DFT results

At the BEEF-vdW level, triclinic ordered HgSn0.5Ge0.5As0.5P1.5 in #1 shows a mixing energy relative to Hg2SnGeAs4 and Hg2SnGeP4 in the I-4 structure of 3.887 meV atom⁻¹. At the r2SCAN level, monoclinic ordered HgSn0.5Ge0.5AsP in #5 shows a mixing energy relative to Hg2SnGeAs4 and Hg2SnGeP4 in the I-4 structure of 5.784 meV atom⁻¹.